DFT results

According to PET-OMat-S (machine-learned potential), V3CrP4 (Pm) has a volume of 13 Å³ per atom. According to HSE, GaZnCu2Te4 (C2) (remark: doubtful: it includes the strain energy of another functional's geometry) has an energy relative to the I-42m order of -0.770 meV/atom. According to EAM (force field), TiPd2Ag4 (C2/m) (remark: doubtful: it relaxed to a cell whose proportions differ from the given one's by over 8%) has a bulk modulus of 126 GPa. According to DFT-LDA, AsSb5 (Cm) (biaxially strained by -0.8% in the (001) plane) has a density of states within about 0.2 eV of the Fermi level of 0.100 states/eV per atom. At the rVV10 level, C10H12N4O5Te (P1) shows a lowest optical phonon at the zone centre (negative if imaginary) of 60.88 cm⁻¹. According to r2SCAN+D3(BJ), ordered Hf0.5Ti0.5Te2 (Imma) has a density of states within about 0.4 eV of the Fermi level of 0.338 states/eV per atom and an energy relative to the P2/c structure of 28.36 meV/atom. According to HSE06+D3(BJ), Ge3Cl8 (F-43c) (P = 4 GPa) has a calculated smallest direct gap of 5.105 eV and a hole mass (harmonic mean over directions) of 3.844 m_e. At the HSE level, Ga4Li3RbH4 (Pm) shows a calculated smallest direct gap of 0.805 eV. At the HSE level, PtAuNiGa (P4/nmm) shows a density of states within about 0.2 eV of the Fermi level of 0.326 states/eV per atom. At the GGA-PBEsol level, CoCuYGe2 (I-4m2) shows an energy of formation of -0.6 eV per atom. According to OFR2, Sn2Y2Ba2O (I4/mmm) has a volume of 30 Å³ per atom. According to r2SCAN+D3(BJ), C10H7N3 (P-1) (biaxially strained by -1.2% in the (010) plane) (remark: doubtful) has a mean electron mass of 4.17 electron masses. At the HSE level, La2Zr2O7 (Fd-3m) shows a calculated smallest direct gap of 5.662 eV. At the SevenNet-l3i5 (machine-learned potential) level, Gd2CN2O2 (P-3m1) shows a volume of 15 Å³ per atom. At the HSE06+D3 level, Ne (Fm-3m) (remark: doubtful: two programs disagree under rVV10) shows a hole mass (harmonic mean over directions) of 5.897 m_e. According to GGA-PBEsol, RuCo5Cu2 (P-6m2) (+1.12% shear strain between [11-20] and [0001]) has a calculated band gap of 0.0 eV. According to rMS-RPBEl, NiAgS2 (P63/mmc) has a density of states within about 0.2 eV of the Fermi level of 0.656 states/eV per atom. At the HSE level, RaAs2O6 (P-31m) shows a volume of 14 Å³ per atom. According to HSE, Al2Ti2O7 (Fd-3m) has a calculated band gap of 2.0 eV. At the r²SCAN level, BaSr2Ag3O6 (C2/m) shows a lattice constant a of 9.186 Å, a lattice constant b of 5.976 Å, a lattice constant c of 6.887 Å, a density of 6.546 g/cm³, a mean distance to the nearest neighbour of 2.249 Å and a β of the conventional cell of 100.7 °. According to M06-SX, BiBa4Te2I (I4/mmm) has a calculated band gap of 1.1 eV. According to DFT-LDA, Pt4Mg2B (Cmmm) (biaxially strained by -2% in the (001) plane) has a density of states within about 0.2 eV of the Fermi level of 0.299 states/eV per atom. According to GGA-PBEsol, TiMn2ZnO6 (R3) (biaxially strained by -1.5% in the (0001) plane) has a mean electron mass of 1.29 electron masses. At the rev-vdW-DF2 level, Pt3Ti2S3Se7 (P3m1) (P = 1 GPa) shows a density of states within about 0.4 eV of the Fermi level of 0.332 states/eV per atom. According to r2SCAN+D3(BJ), PtNO2F6 (Cmmm) (+0.8% uniaxial deformation along [010]) has a density of states within about 0.2 eV of the Fermi level of 0.550 states/eV per atom, a spin polarisation near the Fermi level of -94.52 %, a largest spin moment on one atom of 0.478 μB, an energy relative to the unstrained cell of 0.033 meV/atom and a uniaxial stress, positive in tension of 0.302 GPa. At the GGA-PBEsol level, K2TiBr6 (I4/m) shows an elastic Debye temperature of 124.5 K. At the r²SCAN level, HfTa3Nb3C7 (R3m) (at 5 GPa) shows a change in volume of -1.534 %. According to r²SCAN, NbLu2LiO6 (P21/c) has an energy of formation of -3.3 eV per atom. At the SevenNet-l3i5 (machine-learned potential) level, Pb2Sn2GeSTe4 (Imm2) (biaxially strained by -1% in the (001) plane) shows an energy relative to the unstrained cell of 1.958 meV/atom and a mean in-plane stress, positive in tension of -1.008 GPa. At the r²SCAN level, lutetium nickelate (Pnma) (+6.75% [010]/[100] shear strain) shows a net moment of 0.2 μB per atom. According to DFT-LDA, a 2D sheet of ordered As2S1.5Te1.5 (remark: doubtful) has a mean electron mass of 0.23 electron masses. According to GGA-PBEsol, MgSr2Te3 (P-3m1) has a volume of 32 Å³ per atom.